First-principles data

formula & case & method & shortest bond from adsorbate N to surface Rh [Å] \\
\hline
benzotriazole adsorbed on bare Rh(111) & coverage 1.01 × 10¹⁴ cm⁻², molecular state & vdW-DF2 & 2.15 \\